Simulation summary

Cu at the (21-31) twin boundary in hcp Ru, substituting for Ru, 1.07 solute atoms per nm² | PBEsol + Landauer transport (remark: the same calculation in r2SCAN missed its lab check on pure metals' clean boundaries; may not be converged) | solute-induced increase in specific grain boundary resistance 0.038 fΩ m² | specific resistance 0.805 fΩ m² | 1 − T̄ (T̄ = mean electron transmission probability) 54.9 % | Landauer conductance per unit cross-sectional area 0.6818 ×10¹⁵ S/m²